tetragonal TaSe4 (P4/mcc, #124); PBEsol+SOC; DOS near E_F (about ±0.4 eV): 0.274 states/eV per atom
tetragonal Sr2Zn3Ga4Ge (P-4m2, #115); N12; DOS near E_F (about ±0.4 eV): 0.325 states/eV per atom
orthorhombic Sr5Ga2Bi (Fmmm, #69); vdW-DF3-opt1; DOS near E_F (about ±0.4 eV): 0.845 states/eV per atom
tetragonal MgSc2Co (P4/mmm, #123); r²SCAN (remark: doubtful: the average over energy may be far from the value at the Fermi level itself, and can even change the other way); DOS near E_F (about ±0.4 eV): 0.450 states/eV per atom; spin polarization near E_F: 34.89 %